## aluminum niobate in P4̄m2, pressure: 20 GPa
PBE0@PBE results
calculated direct band gap: 5.105 eV

## hafnium silicate in Cmmm
HSEsol results
calculated direct band gap: 3.391 eV